Computed values

r2SCAN+rVV10 predicts that Ge-site Zr (ZrGe) in ordered GeSe0.25S0.75 (space group #2) (ordered alloy, Wyckoff position 2i with 2 S and 1 Se neighbors at an average distance of 2.48 Å) has a shortest Zr–S bond length, q = +2 of 2.59 Å, an off-center displacement of Zr (charge state +2) of 0.46 Å, a shortest Zr–S bond length, q = +1 of 2.61 Å and an off-center displacement of Zr (charge state +1) of 0.42 Å.